First-principles data

Compound & Space group & System & Theory & Remark & Result \\
\hline
Rb₂SnF₆ & Fm3̄m, cubic & - & r²SCAN & - & formation energy per atom -2.97 eV/atom \\
K₂LuScS₄ & R3̄m, rhombohedral & - & HSE06 & - & formation energy per atom -1.99 eV/atom \\
LaThBeSi₃ & Imm2, orthorhombic & - & phonons alone in r2SCAN, at 300 K & - & electron mean free path λ at 300 K (r2SCAN) 10.5 nm \\
Zn₂In(BO₃)Br₂ & R3, rhombohedral & - & at 0 K, r2SCAN & - & largest linear electro-optic coefficient at constant strain 24.07 pm/V; clamped Pockels figure of merit n³r maximised over direction 138.1 pm/V; highest ratio of constant-strain n³r to relative permittivity along the field 12.26 pm/V \\
Cu₂GaAlS₄ & I4̄, tetragonal & - & HSE06 & - & calculated band-gap energy 2.61 eV \\
C14 ZrAl₂ & - & - & r²SCAN & - & resistivity ρ at 300 K 35.3 μΩ cm \\
AcSbTe & Cmce, orthorhombic & - & rev-vdW-DF2 & - & magnetic moment 0.00 Bohr magnetons per atom \\
Ba₂HfSnO₆ & I4/mmm, tetragonal & - & HSE06 & - & magnetic moment 0.00 Bohr magnetons per atom \\
Tl2Hg3SeS3 & Cc & - & r2SCAN+rVV10 & - & min ω_opt(Γ) 20 1/cm; highest zone-centre phonon wavenumber with the longitudinal-optical (LO) correction 349 1/cm \\
TlIBrF & P2₁/m, monoclinic & - & r²SCAN & - & ε_inf 4.45 \\
Ca3Ga3TaSi2O14 & P321 & - & r²SCAN & without LO-TO splitting & top zone-centre optical mode 998 1/cm \\
Li₂LaIn & P6₃/mmc, hexagonal & - & r²SCAN & - & largest atomic magnetic moment 0.13 Bohr magnetons; magnetization 0.07 T; abs((N_↑ − N_↓)/(N_↑ + N_↓)) at EF 31 % \\
Rb₂Ti₃O₇ & R3̄m, rhombohedral & - & PBEsol & - & magnetic moment 0.00 Bohr magnetons per atom \\
Ti₂NbAu & P4₂/mmc, tetragonal & - & LDA & - & magnetic moment 0.00 Bohr magnetons per atom \\
beta-Ca₃N₂ & - & - & r²SCAN & - & CBM effective mass 0.31 m_e \\
SrAg3Bi2 & P-3m1 & - & r²SCAN & - & formation energy per atom -0.25 eV/atom \\
BaHfS₃ & P6₃mc, hexagonal & - & r²SCAN & - & magnetic moment 0.00 Bohr magnetons per atom \\
Pd4ZnAl3 & Im-3m & - & r²SCAN & - & hyperbolic window width ΔE 0.00 eV; CIELAB chroma 46; color coordinate L* 84; a* 5; colour coordinate b* 46; smallest principal value of ħω_p 7.97 eV \\
NO₂Cl & P4̄2₁m, tetragonal & - & optB86b-vdW & - & formation energy per atom -0.27 eV/atom \\
Cd₂SeS & Pmc2₁, orthorhombic & - & HSE06 & - & formation energy per atom -0.76 eV/atom \\
RhTe₂ & Pa3̄, cubic & - & r2SCAN, from the optical spectrum & - & intraband plasma frequency 4.01 eV \\
RbCuH₂ & C2/c, monoclinic & temperature: 600, doping: 21 & r2SCAN's bands with HSE06's correction to the gap (with spin-orbit coupling) & - & calculated band gap with SOC (negative for band overlap) 2.47 eV \\
CsSbO₂ & C2/c, monoclinic & - & HSE06 & - & calculated smallest valence-to-conduction band separation at the same k-point 3.40 eV; mass per unit volume 4.81 g cm⁻³; energy above the convex hull of competing phases -40 meV atom⁻¹ \\
KSrSb₂O₆ & Fm3̄m, cubic & - & r2SCAN, from the optical spectrum & - & intraband plasma frequency 4.15 eV \\